| Crystal | Space group | Case | Theory | Remark | Result |
|---|---|---|---|---|---|
| amorphous ternary oxide containing indium and gallium in a mole ratio of 1 to 1 | - | In atom (bonded to 5 O; 3.94 Å from the defect) at an O vacancy holding one H (charge -1; as H on metal; the missing O was bonded to 1 In and 2 Ga; nearest metals Ga at 1.6 Å, Ga at 1.6 Å, In at 2.3 Å, In at 3.4 Å and Ga at 3.6 Å) | r2SCAN | not checked against measurements; a learned potential made the glass; metals trap two of the electrons, and in HSE06 such forms are almost never as stable as charge +1; without the cell's charged background, about 0.2 eV higher per unit of positive charge; with the core hole its sign may differ | initial-state In 1s core-level binding energy shift relative to the In average in the defect-free film 0.29 eV; initial-state ΔBE(In 1s) vs. the same atom without the defect -0.04 eV |
| monoclinic ZrO2 | #14 | carbon–chlorine complex (CO–ClO), charge -2, spin 1/2, on the O site with 4 Zr at a mean 2.21 Å and the O site with 3 Zr at a mean 2.09 Å, about C1 symmetry, nucleus: Zr with 7 O at 2.02 to 2.31 Å, 3.27 Å from the atom with the most spin | DD-PBE0 on HSE06 geometries | - | net spin within the atom's Voronoi cell 0.021 electrons |
| ordered Hf0.5Zr0.5O2 | #7 | carbon dopant on an oxygen site (CO), O site, CN = 1 Hf + 2 Zr, ⟨d⟩ = 2.11 Å, M = 1 μB (q = +1) and 0 μB (q = 0), metastable geometry for q = +1 | r2SCAN + one-dimensional multiphonon theory with HSE06 coupling | one charge is never the lowest (negative U); the host also self-traps holes; depends on where the coupling is taken; such values missed their lab check badly, and real capture can be far faster | direct non-radiative multiphonon capture cross-section for holes at 300 K, defect initially in charge state 0 6.5e-19 cm² |
| C | Fd-3m | vacancy of C next to a vacancy of C, charge -1, spin 1/2, about Cs symmetry, nucleus: C with 3 C at 1.50 Å, with the most spin, mean of 2 alike | r2SCAN on HSE06 geometries | may be spin-contaminated; in a test radical the isotropic part was over 25% off the all-electron value | ¹³C isotropic hyperfine parameter a_iso 299 MHz; b(¹³C) (where A∥ = a + 2b) 54.9 MHz |
| VN | #225 | under uniaxial tension along [100], all other stress components relaxed | PBEsol | the same calculation in r2SCAN missed its lab check; in r2SCAN the structure is unstable, or nearly so, even before it's strained; earlier instabilities weren't tested | ideal tensile strength (first maximum of the true stress) 34.5 GPa |
| AlSb | #216 | Al recoil, T = 0 K, N = 144 atoms, CN = 4 (Sb), PKA direction [0.34 0.92 -1], 49° off the PKA→Sb bond vector, impact parameter b = 1.1 Å to Al 4.2 Å ahead | r2SCAN molecular dynamics | not checked against measurements | stored energy of the relaxed damage for a recoil energy of 7.57 eV 4.64 eV; stored energy of the relaxed damage for a recoil energy of 8.29 eV 4.65 eV |
| GaN | P63mc | interstitial Na at the threading edge (a-type) dislocation, Burgers vector 1/3⟨11-20⟩, line along [0001], glide plane (1-100), core structure: 8 ring, one defect per 10.4 Å of line | r2SCAN | this method missed its lab check in Si; the clean core has a lower form, which was corrected for; the core shifts or is rebuilt, so it depends on the defects' spacing | segregation energy to the dislocation for charge state +1, sign chosen so that positive means attraction 3.81 eV |
| aqueous cleavage of the Si-Cl bond of Si(SiH3)3-Cl (a cluster model of silicon after a halogen's etch) by water (helped by F⁻) | - | 3 additional explicit water molecules, 1 M etchant, direct pathway without adduct formation | ωB97M-V/SMD//B3LYP-D4 | this method missed its lab check; the change with temperature is unreliable; another of the molecules may react from a side branch more easily; rough, as its top isn't a saddle | Gibbs energy of activation at 80 °C taken as the largest increase from the reactants or any preceding minimum 46.6 kJ/mol; log10 of the pseudo-first-order Eyring rate constant per bond in s⁻¹ at 80 °C and 1 mol/L etchant 6.0 |
| Nd-doped tetragonal (P42/nmc) HfO2 with Nd on 6.25% of cation sites and compensating vacancies on 1.56% of O sites | - | coherent with the (111) plane of the polar phase at -2% biaxial strain, in its own most stable orientation, one SQS supercell (Hf30Nd2O63) | r2SCAN | the same calculation in r2SCAN+rVV10 missed its lab check; the tetragonal cell is distorted, and is tetragonal only on average | total energy relative to the ferroelectric orthorhombic (Pca2_1) film 14.3 meV per formula unit |
| reaction Ni(tmeda)(C2H5)Cl* → Ni(tmeda)Cl* + C2H5* on Al-terminated Ni2Al3(10-11) | - | tmeda: tetramethylethylenediamine | harmonic transition-state theory on RPBE//rev-vdW-DF2 | - | 300 °C reverse rate constant per site at unit coverages, log10(k/s⁻¹) -1.8 |
| Ru | #194 | complex of an interstitial C atom and a substitutional S_Ru defect, 96-site cell, 4.73 Å separation, no common host neighbours, C with 6 Ru neighbours | RPBE on rescaled r2SCAN geometries | not checked against measurements; the interaction reaches far, so further shells and periodic images may matter | binding energy (positive for attraction) 0.175 eV |
| InGaZnO4 (amorphous, surface OH: 6.9 nm⁻²) | - | band of the Ga-O stretch of OH bonded to Ga (one mode per cell) at the reacting site before the step O-H* + O-SiH2(NHtBu)* → (O)2SiH2* + tBuNH2 (earlier: SiH2(NHtBu)2 binds at O-H and loses NHtBu as tBuNH2), computational cell 1.2 nm² in area | PBEsol | not checked against measurements; one small patch, and a learned potential made the glass | infrared intensity I_⊥ (per cell, field perpendicular to the surface plane) 11 km/mol |
| Mn monomer at an A step (square microfacet) on Zn(0001) | - | - | PBEsol | the same calculation in r2SCAN+rVV10 missed its lab check on metal adatoms; the adatom is metastable, as it's lower once it enters or rearranges the surface | adsorption energy of the adatom attached to the step from the lower terrace, free-atom reference (negative = bound) -2.980 eV |
| β-Si3N4 | P63/m | Hf on Si's site next to Mg on Si's site, in its lowest form at each charge | HSE06 | not checked against measurements | ΔE^f (q = -2, E_F = E_v, hydrostatic, ΔV/V_0 = -1.5%) 504 meV; ΔE^f (q = -2, E_F = E_v, hydrostatic, ΔV/V_0 = +1.5%) -504 meV; strain-induced shift in formation energy under -2% in-plane biaxial strain on (001), q = -2, E_F = E_VBM 700 meV; strain-induced shift in formation energy under +2% in-plane biaxial strain on (001), q = -2, E_F = E_VBM -827 meV; formation energy at -1% strain under [100] uniaxial stress relative to the unstrained crystal, charge state -2, energetically most favourable orientation, Fermi level at the valence band maximum 10 meV; formation energy at +1% strain under [100] uniaxial stress relative to the unstrained crystal, charge state -2, energetically most favourable orientation, Fermi level at the valence band maximum -228 meV |
| 3C-SiC | - | boron–vacancy complex (BC–VC), 3C polytype, charge 0, spin 1/2, about Cs symmetry, nucleus: Si with 3 C at 1.86 to 1.91 Å, 3.19 Å from the atom with the most spin, mean of 2 alike | r2SCAN on HSE06 geometries | - | net spin within the atom's Voronoi cell 0.148 electrons |
| reaction Zr(CH3O)(MeCp)2(CH3)* → Zr(cyclo[C(CH2)CHCHCHCH])(CH3O)(MeCp)(CH3)* + H* on Al-terminated D023-ZrAl3(110) | - | - | RPBE//rev-vdW-DF2 | this method puts whole depositions too far uphill | reaction energy E_rxn, non-interacting separate adsorbates 0.18 eV |
| aqueous oxidation of the Si-H bond of Si(OH)3-H by peracetic acid with HF | - | +3 explicit H2O, [preassociated etchant] = 1 M, stepwise oxidation | r2SCAN-D4/SMD//B3LYP-D4 | this method missed its lab check | G(reactant complex) − G(separated reactants) at 25 °C 8.0 kJ/mol; Gibbs free energy of the first transition state (Si-O bond formation and 2 H transfers) relative to the separated reactants at 25 °C 53.4 kJ/mol; free energy ΔG of the reaction intermediate referenced to infinitely separated reactants (adduct, 25 °C) 47.0 kJ/mol; ΔG(TS2) vs. separated reactants (H–O forming, Si–H and O–O breaking, 25 °C) 47.5 kJ/mol; Gibbs free energy change from the separated reactants to the product complex at 25 °C -455.7 kJ/mol |
| one additional Cl atom incorporated in an amorphous Ta4N5 matrix | - | avg. over cells, w/o ZPE | PBEsol on rescaled r2SCAN geometries | not checked against measurements; a most stable site has a host atom moved to another place, and a lower one may have been missed; a cell of the glass isn't fully settled; a learned potential made the glass | energy of solution per solute atom at the most favorable site with respect to gas-phase Cl2 -1.30 eV |
| amorphous indium gallium zinc oxide with an atomic ratio of In:Ga:Zn = 1:2:1 | - | O atom (neighbours In at 2.12 Å (which has 5 O), In at 2.18 Å (5 O), In at 2.19 Å (5 O), In at 2.23 Å (6 O); 2.71 Å from the defect) at an O vacancy (charge +2; the missing O was bonded to 2 In, 1 Ga and 1 Zn; nearest metals In at 2.3 Å, In at 2.5 Å, Ga at 2.5 Å, Zn at 2.5 Å and In at 3.3 Å) | HSE06 on r2SCAN geometries | such values missed their lab check; a learned potential made the glass | oxygen-17 quadrupolar coupling C_Q -1.31 MHz; electric field gradient asymmetry parameter 0.23 |
| the gas-phase reaction Al(iPr-amd)Cl2 → Al(CH3)Cl2 + CH3CH(CH3)NCNCH(CH3)CH3 | - | iPr-amd: N,N'-diisopropylacetamidinate | PBE0-D3(BJ) | the same calculation in ωB97M-V missed its lab check on main-group barriers; the saddle lies below the separated products; a bond opens before this saddle, over an unknown barrier | activation entropy of an individual reaction step at 298 K and 1 bar 12 J/(mol K) |
| rutile TiO2 | P42/mnm | Cr on Ti's site, net spin 1 μB at charge +1 and 2 μB at charge 0 | r2SCAN | depends on the cell's size; from an extrapolated curve; such barriers missed their lab check, and real ones can be far lower | electron capture barrier from Marcus theory (initial charge state +1) 0.20 eV |
| the aqueous cleavage of the Ge-O bond of Ge(GeH3)3-OH (a cluster model of germanium) by water | - | 3 further explicit waters, in pure water, associative path | r2SCAN-D4/SMD//B3LYP-D4 | this method missed its lab check | G(reactant complex) − G(separated reactants) at 25 °C 9.1 kJ/mol; free energy ΔG of the reaction intermediate referenced to infinitely separated reactants (adduct, 25 °C) 99.6 kJ/mol; Gibbs free energy change from the separated reactants to the product complex at 25 °C 10.6 kJ/mol |
| product complex (PC) for the ligand exchange InH2F(g) + BH3(g) → InH3(g) + BH2F(g) | - | multiplicity = 1 | ωB97X-D3(BJ) | - | ΔS(298 K, 1 bar) relative to separated reactants -139.2 J/(mol K); length of the extra indium-boron bond connecting the two reaction partners 2.58 angstrom; In-B MBO (additional reactant–reactant bond) 0.18; Σq_Hirshfeld (atoms of reactant 1) 0.21 e |
| monoclinic (P21/c) ZrO2 with Y on 6.25% of the cation sites and Mo on 3.12% of the cation sites | - | stress-free, one quasi-random Zr29Y2MoO64 cell | LDA | not checked against measurements | one third of the trace of the optical dielectric tensor 5.39 |